DFT results

LAK on r²SCAN geometries gives an O atom (bonded to 4 Zn; 3.04 Å from the defect) at an O vacancy (charge 0; the missing O was bonded to 2 Ga and 2 Zn; nearest metals Ga at 1.5 Å, Zn at 1.6 Å, Zn at 2.3 Å, Ga at 2.7 Å and Ga at 3.5 Å) in amorphous InGaZnO_x (In/Ga/Zn molar ratio 1/3/6) (remark: such values missed their lab check; a learned potential made the glass) a ¹⁷O quadrupole coupling C_Q (eQV_zz/h) of 1.39 MHz. HISS predicts that the oxygen-vacancy–chlorine complex near the interface of amorphous-HfO2-capped monolayer WSe2 (2.0 Å into the amorphous HfO2 from interface 1) (remark: one site in one model; shallow levels aren't counted) has an energetically favored charge state across the whole bandgap of monolayer (ML) WSe2 of 1 e. hybrid DFT (HSE06) gives N on O's site in α-Al2O3 (space group R-3c) (net spin 1 μB at charge +4 and 0 μB at charge +3) (remark: it has rearranged away from the named sites; the same atoms are lower as another defect; an unsure charge correction; such values missed their lab check) an effective phonon frequency ħΩ for charge state +4 in the +4/+3 configuration coordinate diagram of 59 meV, a Franck–Condon shift d_FC in charge state +3, from the geometry of charge state +4 of 1.86 eV, a mean number of phonons emitted (Huang–Rhys factor) on relaxing in charge state +3 from the charge +4 geometry of 28, an effective phonon frequency ħΩ for charge state +3 in the +4/+3 configuration coordinate diagram of 60 meV and a PL FWHM (0 K, electron capture, initial charge +4) of 0.85 eV. DFT (r2SCAN) predicts that bulk fcc Cu without defects (pulled normal to (55-1) at 0 K with the lateral lattice held and no shear, in its smallest cell, which allows no slip) has an average transverse stress at the maximum normal stress, tensile positive of 15.5 GPa. HSE06-D3(BJ)//r²SCAN+rVV10 gives the reaction Sn* + 4 F* + CF3COOH(g) → Sn vacancy + SnF3(CF3COO)(g) + HF(g) at a top Sn atom (originally bonded to 6 F) on SnF4(001) slab (1.65 nm² cell) (remark: r2SCAN+rVV10 missed its lab check on which materials etch) an overall reaction energy per removed atom of 4.02 eV. LAK on r²SCAN geometries gives an O atom (bonded to 1 Ga and 3 Zn; 3.01 Å from the defect) at interstitial H (charge +1; as a hydroxyl; nearest metals Ga at 2.4 Å, Zn at 2.7 Å, Ga at 2.8 Å, Zn at 2.8 Å and Ga at 3.4 Å) in amorphous Ga-Zn-O with Ga:Zn = 1:1 (remark: such values missed their lab check; a learned potential made the glass) a ¹⁷O quadrupole coupling C_Q (eQV_zz/h) of 2.33 MHz. ωB97X-D3(BJ) gives the ligand-exchange pathway from AlH(C2H5)2 + BH3 to AlH2(C2H5) + BH2CH2CH3 in the gas phase a d(Al–H) of the new bond in the first product of 1.59 Å, a Mayer bond order (MBO) of the newly formed Al–H bond in the first product of 0.95, a Hirshfeld atomic charge of aluminum in product 1 of 0.51 e, a B–C internuclear separation for the new bond in the second-listed product of 1.56 Å, a second-product Mayer bond order for the newly created B–C bond of 1.10 and a Hirshfeld charge on B in the second product of 0.17 e. rev-vdW-DF2//r²SCAN+rVV10 gives O3 adsorbed on H-terminated Ge(110), with one H on each top Ge atom (coverage 0.74 per nm², intact) (remark: not checked against measurements; the gap nearly closes, so it's sensitive to the cell and method; at best metastable, as a reacted form is lower in r2SCAN+rVV10) an adsorption energy, defined as E(adsorbate/surface) − E(surface) − E(free adsorbate) of -0.42 eV. dielectric-dependent r²SCAN hybrid on r²SCAN geometries predicts that As-site C at the 30° Al-core Shockley partial in AlAs (space group No. 216) (Burgers vector 1/6⟨112⟩, line along ⟨110⟩, glide plane (111), core structure: glide set, with its core atoms paired along the line, one defect per 16.1 Å of line) (remark: the same calculation in r2SCAN missed its lab check in Si; includes the potential of a charged line, which depends on the cell) has an E_b to the dislocation (E_b > 0 attractive), E_F at midgap, q_core = +1, q_bulk = -1 of 0.67 eV. hybrid DFT (HSE06) gives a pair made of a F atom occupying an O lattice site and a Zn atom occupying a Sn lattice site (F_O–Zn_Sn) in rutile SnO2 (charge 0, spin 1/2, about Cs symmetry, nucleus: F with 2 Sn at 2.11 to 2.12 Å, part of the defect, 3.33 Å from the atom with the most spin) (remark: in a test radical the isotropic part was over 25% off the all-electron value) a ¹⁹F principal hyperfine coupling constant (smallest in magnitude) of 0.29 MHz, a principal fluorine-19 hyperfine coupling of intermediate magnitude of -3.74 MHz, a largest-magnitude ¹⁹F HFC tensor principal component of -3.99 MHz and a core contribution to the ¹⁹F Fermi-contact hyperfine coupling of 0.43 MHz. RPBE ΔSCF on r²SCAN+rVV10 geometries predicts that a W atom (in Cl4W; bonded to 4 Cl, and to 4 Co of the surface) of the adsorbed product of the step WCl5 → WCl4* + Cl* on pristine Co(0001) (coverage 1.19 per nm²) (remark: not checked against measurements; the program warned about the relaxation's electronic state; the product may have lower forms; about the mean of a spin-split line; less sure for a transition metal in a compound) has a work-function-corrected W 4f7/2 binding energy shift vs. W with 6 bonded F neighbours in WF6 vapour (Φ of the adsorbate-free surface added) of -8.09 eV. PBEsol ΔSCF on r²SCAN+rVV10 geometries gives a C atom (in C4F5; bonded to F and C, and to O of the surface) of reacted hexafluorobutadiene (split into F (on Ga) and C4F5 (on Ga and O)) on bare (010) β-Ga2O3 (coverage 0.73 per nm²) (remark: its lab check passed, but had no case like this; the surface is metastable, as it has a lower form; other products may be lower; less sure, as electrons probably drifted into a level that the hole pulls down) a BE(C 1s) relative to E_vac of the surface prior to adsorption (single-line experimental calibration) of 295.10 eV.